Compound & Case & Method & Remark & Result \\
\hline
gaseous Hdmamp & name: 1-dimethylamino-2-methyl-2-propanol & B2GP-PLYP-D3(BJ)//ωB97X-D3(BJ) & - & vertical ionization potential 8.51 eV; IE_ad 7.41 eV \\
gas-phase dissociative ionization e⁻ + BH(NEt2) → B(NEt2)⁺ + H + 2 e⁻ & - & CCSD(T)//ωB97X-D3(BJ) & not checked against measurements & E$_{th}$ (thermochemical, 0 K) 10.95 eV \\
pristine TiN(100) & reaction [C6H6N]* + Ru(tmm)(CO)3 → [C6H6N]Ru(tmm)(CO)2* + CO (Ru(tmm)(CO)3 = tricarbonyl(trimethylenemethane)ruthenium) at a full inhibitor layer of aniline (bound by aniline → C6H6N* + ½ H2; 4.5 per nm²), 1.78 nm² cell & optB88-vdW//r2SCAN+rVV10 & not checked against measurements; from a constrained structure, not a true saddle; its electronic state is in doubt & activation barrier from the adsorbed state 5.80 eV \\
amorphous SiO$_2$ with 4.1×10¹⁴ OH/cm² & reaction BuSH → SBu* + H* (by S-H scission, opening one of the surface's Si-O bonds; BuSH = butanethiol), 1.45 nm² cell, gas at 10 Pa & transition-state theory on r2SCAN+rVV10 & this method missed its lab check on sticking probabilities; a lower path may exist; one patch of a glass that a learned potential made; the product can fall back, so it assumes a further step that takes 1 s; the slab has a lower form; with estimated vibrations & log10(net TOF / s⁻¹) at 150 °C, without competing reactions -11.5; log10(net TOF / s⁻¹) at 250 °C, without competing reactions -12.1; log10(net TOF / s⁻¹) at 350 °C, without competing reactions -12.5; log10(net TOF / s⁻¹) at 450 °C, without competing reactions -12.7 \\
amorphous InZnO_x (In/Zn = 1/5) & Zn atom (bonded to 4 O; 3.12 Å from the defect) at an O vacancy holding one H (charge -1; as H on metal; the missing O was bonded to 4 Zn; nearest metals Zn at 1.8 Å, Zn at 1.9 Å, Zn at 2.1 Å, Zn at 2.7 Å and Zn at 3.1 Å) & LAK on r2SCAN geometries & such values missed their lab check; a learned potential made the glass; it may ionize in a larger cell; metals trap two of the electrons, and in HSE06 such forms are almost never as stable as charge +1 & electric quadrupole interaction constant C_Q(⁶⁷Zn) 14.6 MHz \\
gaseous disilazane & N atom (bonded to H and 2 Si), isolated molecule & r2SCAN on r2SCAN+rVV10 geometries & - & initial-state Bader charge of N (no core hole) -1.97 e; q$_{Bader}$(N) with the core hole (hole charge included) -1.54 e \\
gaseous HfCl3(NMe2) & name: trichloro(dimethylamido)hafnium & ωB97X-D3(BJ) & - & zero point energy (ZPE) 2.335 eV \\
pristine (110) facet of rutile-phase SnO$_2$ & etch step CH3F(g) → CH3 (on 1 O) + F (on 1 Sn) (CH3F breaking its C-F bond), 1.29 nm² cell & r2SCAN+rVV10 & sensitive to the slab's thickness & outward dipole moment of the cell with the products adsorbed, relative to the unreacted surface 0.18 e Å \\
OH⁻ formation via the gas-phase ion-pair process S(OH) + e → OH⁻ + S⁺ + e & - & r2SCAN-D4//ωB97X-D3(BJ) & not checked against measurements & E$_{th}$ (thermochemical, 0 K) 12.07 eV \\
Co(0001) under 1.5% of biaxial tension & - & RPBE & - & WF 4.68 eV \\
Ta- and N-doped o-Hf$_{0.5}$Zr$_{0.5}$O$_2$ (Pca2₁), Ta on 6.25% of cation sites and N on 3.12% of anion sites & stress-free, one quasi-random Hf15Zr15Ta2O62N2 cell, uniform polarization reversal with the polar and spacer layers swapping roles & r2SCAN+rVV10 & not checked against measurements & reaction energy of polarization switching, E$_{final}$ − E$_{initial}$, without dopant rearrangement 14.9 meV per formula unit; P$_{sp}$ (half the switching charge along c) 53.8 μC/cm² \\
otherwise H-passivated (110) surface of Si & band of the Si-Cl stretch of Cl bonded to Si (mixed with the motion of the slab's own bonds; one mode per cell) at the reacting site after the step SiHCl3(g) → SiHCl2* + Cl* (at two bonded surface atoms (bare Si and bare Si)), 1.3 nm² cell & rev-vdW-DF2 & not checked against measurements; the product may have lower forms & IR intensity per cell from the dynamic dipole normal to the surface 2.0 km/mol \\